Computed values

crystal	symmetry	case	functional	result
W$_2$Re$_3$S$_6$Se$_4$	Cm	4 GPa	LAK	N(E) within ~0.4 eV of E$_F$ 0.277 states/eV per atom
NbCu$_2$CoAl$_2$	Pmma	-1% strain applied along the [010] axis	PBEsol	N(E) within ~0.4 eV of E$_F$ 0.560 states/eV per atom; E(ε) − E(0) 0.335 meV/atom; uniaxial normal stress (compression negative) -0.810 GPa